Simulation summary

Task: estimate the HSE result for SSe3SnTa in P3m1, no. 156.
Answer: density of states N(E) averaged over approximately E_F ± 0.2 eV 0.277 states/eV per atom